Computed values

Ca6AuBi5 [Cmmm, #65] | r2SCAN+rVV10 | electric field gradient Vzz at Au 3.92 ×10²¹ V/m² | EFG asymmetry parameter η at the Au site 0.84 | magnitude of e²qQ/h at the Au site 51.8 MHz | Au NQR frequency ν_NQR (highest line) 28.8 MHz
Ni4PtAl [C2/m, #12] | r²SCAN | electric field gradient Vzz at Pt -8.99 ×10²¹ V/m² | EFG asymmetry parameter η at the Pt site 0.38
Pd15PtIn4 [P4/mmm, #123] | r²SCAN | electric field gradient Vzz at Pt -7.60 ×10²¹ V/m² | EFG asymmetry parameter η at the Pt site 0.00
LaIrPF [P4/nmm, #129] | r²SCAN | electric field gradient Vzz at Ir -10.4 ×10²¹ V/m² | EFG asymmetry parameter η at the Ir site 0.00
Cu3AuS2 [P1, #1] | r²SCAN | electric field gradient Vzz at Au -34.7 ×10²¹ V/m² | EFG asymmetry parameter η at the Au site 0.32 | magnitude of e²qQ/h at the Au site 459 MHz | Au NQR frequency ν_NQR (highest line) 234 MHz
Sc5Pt2Te2 [Cmce, #64] | r²SCAN | electric field gradient Vzz at Pt -8.61 ×10²¹ V/m² | EFG asymmetry parameter η at the Pt site 0.77
Rb2Ag2HgCl6 [R-3m, #166] | r2SCAN+rVV10 | electric field gradient Vzz at Rb -0.046 ×10²¹ V/m² | magnitude of e²qQ/h at the Rb site 0.150 MHz | Rb NQR frequency ν_NQR (highest line) 0.075 MHz
CaPtGa [P63/mmc] | r²SCAN | electric field gradient Vzz at Pt 25.7 ×10²¹ V/m² | EFG asymmetry parameter η at the Pt site 0.00